Computed values

formula, symmetry, case, functional, remark, N_p↑ − N_p↓ in the atom's PAW sphere [electrons]
sinoite (Si2N2O), -, "point defect Ge_{Si}, charge -1, spin 1/2, about C1 symmetry, nucleus: O with 1 Si at 1.61 Å and 1 Ge at 1.89 Å, 1.89 Å from the atom with the most spin", DFT-HSE06, this charge is never the stable one, 0.138
α-Al2O3, "R-3c, rhombohedral", "C_{Al}–N_{O}, charge -1, spin 1/2, about C1 symmetry, nucleus: O with 1 C at 1.44 Å and 3 Al at 1.95 to 2.12 Å, 1.44 Å from the atom with the most spin", DFT-HSE06, this charge is never the stable one, 0.027
monoclinic HfO2, -, "C_{O}–F_{i}, charge 0, spin 1/2, on the O site with 3 Hf at a mean 2.08 Å, about C1 symmetry, nucleus: O with 3 Hf at 2.02 to 2.11 Å, 2.69 Å from the atom with the most spin", DFT-HSE06, "a lower, rearranged state exists", 0.012
InGaZnO4, "P2/m, monoclinic", "H_{i}–O_{i}, Ga and Zn ordered in rows, charge 0, spin 1/2, about C1 symmetry, nucleus: O with 1 Ga at 1.82 Å and 2 Zn at 2.05 to 2.20 Å, with the most spin", DFT-HSE06, this charge is never the stable one, 0.575
cubic Y2O3, Ia-3, "vacancy of Y, charge -2, spin 1/2, on the Y site with 6 O at a mean 2.28 Å, about C1 symmetry, nucleus: O with 3 Y at 2.15 to 2.20 Å, 3.2 Å from the atom with the most spin", DFT-HSE06, this charge is never the stable one, 0.020
wurtzite ZnO, P63mc, "Cu on Zn's site next to a vacancy of O, charge +2, spin 1/2, about Cs symmetry, nucleus: O with 1 Cu at 1.85 Å and 3 Zn at 1.97 to 2.02 Å, 1.85 Å from the atom with the most spin, mean of 2 alike", DFT-HSE06, -, 0.058
rutile TiO2, -, "point defect Al_{Ti}, charge +1, spin 1, about Cs symmetry, nucleus: O with 3 Ti at 1.95 to 1.96 Å, 2.73 Å from the atom with the most spin, mean of 4 alike", DFT-HSE06, -, 0.018
alpha-quartz SiO2, "P3_221, trigonal", "N_{O}–Cu_{i}, charge +2, spin 1, about C1 symmetry, nucleus: O with 2 Si at 1.66 to 1.67 Å and 1 Cu at 2.21 Å, 3.33 Å from the atom with the most spin", DFT-HSE06, -, 0.044